First-principles data

Crystal & Space group & System & expt. & Functional & Magnetic moment per atom [μ_B/atom] \\
\hline
CoNi & No. 187 & - & CoNi (Fm-3m): saturation moment per atom 1.2 μB (extrapolated to 0 K and infinite field, magnetic induction) & BEEF-vdW & 1.2 \\
Mn6Ge2P & No. 189 & (10-10) slab, film thickness 16.4 Å & - & HSE06 hybrid DFT & 2.3 \\